DFT results

Q: What does DFT-PBEsol give for AlN (wurtzite), Ca content 8.33% and Zr content 8.33% of cation sites ((0001) film, +3% biaxial strain, one Al₄₀Ca₄Zr₄N₄₈ SQS) (remark: the same calculation in r2SCAN+rVV10 missed its lab check)?
A: The kt2 (electromechanical coupling) is 24.3 %.

Task: estimate the harmonic transition-state theory on RPBE//rev-vdW-DF2 result for loss of one Br atom from adsorbed SiHBr to the surface, forming SiH* and Br*, on Si-terminated MoSi₂(112) in the tetragonal phase (remark: the surface itself rearranges).
Answer: log10 of the reverse rate constant in s⁻¹ at 300 °C, per site at unit coverages 7.4

Q: What does scalar-relativistic r²SCAN give for a two-atom system of uncharged Rb and In in free space (energetically most favorable electronic state identified)?
A: The HOMO energy at 0.7 Å is -3.34 eV, the HOMO energy at 0.8 Å is -3.46 eV, the HOMO energy at 0.9 Å is -3.40 eV, the HOMO energy at 1 Å is -3.44 eV, the HOMO energy at 1.1 Å is -3.46 eV and the HOMO energy at 1.2 Å is -3.44 eV.

Task: estimate the r²SCAN+rVV10 result for the ligand transfer O* + NbF5 → O-NbF4* + F*, which hands F to a top Ti atom (originally bonded to 5 O) on clean anatase TiO₂(101) (1.55 nm^2 surface supercell).
Answer: ΔE_ZPE for the barrier measured from the adsorbed state 0.00 eV, zero-point vibrational energy correction to the TS energy, with separated reactants as the zero of energy 0.02 eV, ZPVE correction to the adsorption energy before reaction 0.01 eV and change in zero-point energy from the separated reactants to the product 0.02 eV

Q: What does HSE06 on r²SCAN+rVV10 geometries give for an unsupported ultrathin film of rutile-phase GeO₂ (P42/mnm) consisting of 6 cation planes parallel to (100) (unpassivated) (remark: not checked against measurements; the k-mesh can miss a band edge)?
A: The ionization energy averaged over both surfaces is 9.68 eV, the mean electron affinity of the two faces is 5.66 eV and the calculated energy gap (counting any surface states) is 4.03 eV.

Task: estimate the DFT (LDA) result for rutile-phase TiO₂ containing 2 Al in place of Ti and 1 vacant O site per 12 formula units (one quasi-random cell, stress-free, space group P1, the ideal rutile cell's axes a ≤ b, single domain at 0 K and fixed strain) (remark: the same calculation in r2SCAN+rVV10 missed its lab check; the cell is polar, so this may be a frozen ferroelectric's response; undoped rutile TiO2 comes out much too soft).
Answer: dielectric constant along c between fields of ±1 MV/cm 128, dielectric polarization induced by a c-axis bias of 1 MV/cm of the stiffer polarity 11.12 μC cm⁻², stored energy density U for a 1 MV/cm field in the less polarizable sense of the c axis 5.34 J/cm³, electric polarisation induced by a 1 MV/cm field in the more polarisable sense of the c axis 11.36 μC cm⁻² and Wst at 1 MV/cm (field along the softer of ±c) 5.48 J/cm³

Q: What does RPBE//r²SCAN+rVV10 give for the reaction AlI* + 2 F* → Al vacancy + AlF2I(g) at a top Al atom (originally bonded to 5 F) on α-AlF₃(011̄2), five-coordinated site (1.92 nm^2 surface supercell) (remark: not checked against measurements; a state may be metastable)?
A: The desorption energy (E_des) of the etch product is 2.22 eV.

Task: estimate the TASK on r²SCAN+rVV10 geometries result for 2H-MoSe₂:V (P63/mmc, [V] = 3.2×10²⁰ cm⁻³, 2% of Mo sites) (bulk layered structure, periodically repeated neutral impurities, r2SCAN+rVV10 lattice of the pure host, spin-orbit coupling not included) (remark: the same calculation in HSE06 missed its lab check).
Answer: calculated doping-induced band gap change between the host-like band edges -0.035 eV